{"formula": "the gas-phase ligand exchange RhCl(CO)2 + Al(C2H5)3 → Rh(C2H5)(CO)2 + Al(C2H5)2Cl", "xc": "ωB97M-V//ωB97X-D3(BJ)", "remark": "not checked against measurements", "enthalpy of reaction at 298 K [kJ mol⁻¹]": -102.8, "reaction Gibbs energy ΔrG at 100 °C and 1 bar [kJ mol⁻¹]": -97.9, "reaction Gibbs energy ΔrG at 200 °C and 1 bar [kJ mol⁻¹]": -97.1, "reaction Gibbs energy ΔrG at 300 °C and 1 bar [kJ mol⁻¹]": -96.3, "reaction Gibbs energy ΔrG at 400 °C and 1 bar [kJ mol⁻¹]": -95.5}
{"formula": "NiSi2", "sg": "Fm-3m", "case": "In on Ni's site", "xc": "RPBE", "remark": "not checked against measurements", "isotropic elastic dipole (positive for lattice expansion) [eV]": 23.5}